Computed values

- Mg₄Cd₃O₇ (Imm2, orthorhombic), +1% uniaxial strain along [010], other dimensions held: LDA me* 0.22 m0
- CsCl-type NiAl, +3% biaxial strain in the (111) plane: PET-MAD-S 1.6 (machine-learned potential) (remark: without LO-TO splitting) maximum zone-center phonon frequency (no LO-TO splitting) 310 cm-1